amorphous SiO2 with 4.1×10¹⁴ OH/cm², reaction [C2H2N3]* + MoCl5 → Cl* + [C2H2N3]MoCl4 at a full inhibitor layer of 1,2,4-triazole (bound by triazole + OH* → C2H2N3* + H2O; 3.4 per nm²), 1.45 nm² cell, gas at 10 Pa
functional: transition-state theory on HSE06-D3(BJ)//r2SCAN+rVV10
remark: not checked against measurements; one patch of a glass that a learned potential made; the slab has a lower form; with estimated vibrations
log10 of the net rate per site in s⁻¹ at 250 °C, ignoring competing reactions: -0.1
log10 of the net rate per site in s⁻¹ at 400 °C, ignoring competing reactions: -0.3
log10 of the net rate per site in s⁻¹ at 550 °C, ignoring competing reactions: -0.5